Calculated properties

crystal	symmetry	system	theory	remark	result
wurtzite aluminum nitride	P63mc, hexagonal	arsenic interstitial, -1 charge state, 1 × 10²⁰ defects per cm³, excluding scattering by free carriers, isotropic average	PBEsol (partly with r2SCAN force constants) + T-matrix and Boltzmann transport	the same calculation in r2SCAN missed its lab check on dopants that give free carriers; the defect's scattering is probably a little low; rough, as an atom is too loosely held to be harmonic	phonon thermal conductivity degradation (T = 300 K) 80 %; 1/κ_defective − 1/κ_pristine at 300 K 12 m K/kW
gaseous AlMe2(OtBu)	-	name: (tert-butoxo)dimethylaluminium	ωB97M-V without VV10//ωB97X-D3(BJ)	not checked against measurements	electronic contribution to the mean static polarizability 15.6 Å³
SiO2(101) (α-cristobalite, 4.9 surface Cl/nm²)	-	tricarbonyl(trimethylenemethane)ruthenium adsorbed, lateral cell area: 1.63 nm²	r2SCAN+rVV10	not checked against measurements	molecular adsorption energy, E(surface + molecule) − E(surface) − E(molecule) -0.48 eV
thermal ALD of TaN on N-terminated ε-TaN(10-11) from TaCl5, then (CH3)3CNH2	-	doses: 10 Pa for 2 s then 100 Pa for 10 s, with 5 s purges	a mean-field microkinetic model on optB88-vdW//rev-vdW-DF2 (worse than guessing on published processes)	this model missed its lab check; the model lacks some of a nitride's states, so a lack of growth may be false; no growth of TaN; that may be false, as this functional puts deposition too far uphill	net growth per cycle (GPC) of N at 100 °C 0.00 atoms/nm²; net growth per cycle (GPC) of Ta at 100 °C 0.00 atoms/nm²
Co in place of one Ir atom in the top plane of the Ir(111) surface	-	-	RPBE on rescaled rev-vdW-DF2 geometries	the same calculation in rev-vdW-DF2 missed its lab check on pure metals	E_sub (Co replacing Ir, vs. solid Ir and FM solid Co) 0.15 eV; segregation energy relative to the equivalent site 4.4 Å below the surface (negative if this site is favored) 0.00 eV
otherwise clean Si(001)-2×1	-	reaction CH3* + H* → CH4(g) (recombinative desorption) at neighbouring atoms of two dimers in one row (Si-CH3 and Ge-H), 2.36 nm² cell	rev-vdW-DF2//r2SCAN+rVV10	r2SCAN+rVV10 missed its lab check on barriers	reaction barrier 2.18 eV; reverse reaction barrier relative to the adsorbed product state 1.50 eV
the reaction SiHCl2* → SiHCl* + Cl* on Ni/Si-terminated NiSi(111)	-	-	RPBE//rev-vdW-DF2	-	E_a from the adsorbed reactant 0.44 eV
amorphous InGaZnO4 of low density (5.53 g/cm³)	-	96 O atoms, defect-free, quenched sample 4	HSE06 on r2SCAN geometries	such values missed their lab check; a learned potential made the glass	mean absolute ¹⁷O quadrupolar coupling constant C_Q over all sites 4.18 MHz; average absolute nuclear quadrupole coupling constant (C_Q) of ¹⁷O for the 60 sites with 3-fold metal coordination 5.01 MHz; average absolute nuclear quadrupole coupling constant (C_Q) of ¹⁷O for the 33 sites with 4-fold metal coordination 2.74 MHz